Calculated properties

PBE gives the (0001) surface of indium copper oxide InCu3O2 [R-3m, no. 166] (d_slab = 13.1 Å) a VBM depth below vacuum of 4.37 eV.

PBE predicts that a Co_Mn center in Mn-Fe compound MnFe3 [Cmmm, no. 65] (dopant: Co, 11.1%) (remark: doubtful) has a DOS within ~0.4 eV of EF of 1.059 states/eV per atom, a degree of spin polarisation around EF of 25.61 %, a net spin magnetization integrated over the cell of 66.95 μB and a maximum site-projected spin moment of 2.364 μB.

PBE+D3(BJ) gives CdPTe3 [C2/m, no. 12] an average volume per atom of 29.9 Å³/atom.

PET-OMAD-S (machine-learned potential) predicts that the (010) surface of WMo2 [Cmmm] (13.3 Å film) has a surface energy σ of 3.25 J/m2.

optB86b-vdW gives the (0001) surface of alpha-ferric oxide (d_slab = 8.8 Å) a DOS within ~0.2 eV of EF of 1.134 states/eV per atom, a degree of spin polarisation around EF of -48.56 % and a maximum site-projected spin moment of 3.345 μB.

CHGNet 0.3.0 (machine-learned potential) predicts that the (11-20) surface of ordered Hg0.5Cd0.5S0.5Te0.5 [P3m1, no. 156] (d_slab = 8.7 Å) has a surface energy σ of 0.06 J/m2.

SevenNet-l3i5 (machine-learned potential) predicts that a Mn_W center (next to 4 Mo and 4 W) in ordered W0.5Mo0.5 [C2/m, no. 12] (1 of 12 replaced) has a substitutional energy of 0.59 eV.

PBEsol gives a neutral F vacancy in tetragonal LaOF [P4/nmm] (24-atom cell) an average outward displacement of the defect's nearest neighbors of -0.006 Å and a maximum displacement of a host atom from its unrelaxed position of 0.036 Å.

LDA predicts that the (10-10) surface of Zr3CN2 [P-3m1, no. 164] (d_slab = 11.3 Å) has a DOS within ~0.2 eV of EF of 0.329 states/eV per atom.

r2SCAN gives a Nd_La center in LaB6 (lanthanum hexaboride) [Pm-3m, no. 221] (1 of 4 replaced) a DOS within ~0.4 eV of EF of 0.126 states/eV per atom.

MACE-MPA-0 (machine-learned potential) gives the calcium zirconium silicide CaZrSi2 [Amm2, no. 38] (remark: without LO-TO splitting) a highest phonon wavenumber at q = 0 (without LO–TO splitting) of 338 1/cm.

r²SCAN+D3(BJ) gives HfPtS4 [P2/m] (remark: doubtful: the cell's symmetry or starting geometry may have kept it from a lower structure) an electron effective mass m* of 0.44 m₀.

MACE-MPA-0 (machine-learned potential) gives Ga substituting for Si in Pt2Si [I4/mmm] (1 in 8) (remark: doubtful) a substitutional energy of 0.52 eV.

r2SCAN predicts that NbCrN [P4/nmm] has a DOS within ~0.2 eV of EF of 0.364 states/eV per atom.

PBEsol predicts that the (101) surface of lanthanum manganese silicide LaMn2Si2 [I4/mmm, no. 139] (d_slab = 7.4 Å) has a mean nearest-neighbor separation of 2.437 Å, a separation of the film's two opposite outermost atomic planes of 6.080 Å and a shortest nearest-neighbor distance of 2.270 Å.

PBE predicts that the (100) surface of scandium indium gallium nitride ScInGaN3 [P21/m, no. 11] (d_slab = 5.6 Å) has a mean nearest-neighbor separation of 2.023 Å, a separation of the film's two opposite outermost atomic planes of 4.568 Å and a shortest nearest-neighbor distance of 1.863 Å.

PBEsol gives the (010) surface of In3P2As [Imm2, no. 44] (d_slab = 12.6 Å) a VBM depth below vacuum of 5.05 eV.

r2SCAN predicts that the scandium indium copper oxide ScIn2Cu3O6 [C2/m, no. 12] has an a-axis length of 5.684 Å, a lattice constant b of 9.847 Å, a lattice parameter c of 6.047 Å, a ρ of 5.798 g cm⁻³, a mean nearest-neighbor separation of 1.910 Å and a β angle of the conventional unit cell of 108.2 degrees.

PBE gives a neutral V_N center in anti-rutile dititanium nitride (24-atom supercell) an average outward displacement of the defect's nearest neighbors of 0.028 Å and a maximum displacement of a host atom from its unrelaxed position of 0.062 Å.

PBE predicts that the (100) surface of MnP-type IrSi [Pnma] (5.6 Å film) has a mean nearest-neighbor separation of 2.357 Å, a separation of the film's two opposite outermost atomic planes of 4.662 Å and a shortest nearest-neighbor distance of 2.352 Å.

SevenNet-l3i5 (machine-learned potential) predicts that the (001) surface of C49 titanium disilicide [Cmcm, no. 63] (d_slab = 9.0 Å) has a surface energy σ of 1.81 J/m2.

PBE+D3(BJ) predicts that a neutral Se_Nb center in niobium molybdenum selenide NbMoSe4 [P-6m2, no. 187] (24-atom supercell, elemental reference states) has a formation energy E_f of 3.87 eV.

LDA predicts that Ni6CuAg2In3 [P-6m2] (remark: doubtful: it includes the strain energy of another functional's geometry) has an alloy formation enthalpy from the P-6m2 parent compounds Ni2AgIn and Ni2CuIn of -3.184 meV/atom.

PBEsol gives a neutral Ba_i center in barium lead zirconium oxide BaPbZr2O6 [Amm2, no. 38] (30-atom supercell) a maximum displacement of a host atom from its unrelaxed position of 3.257 Å.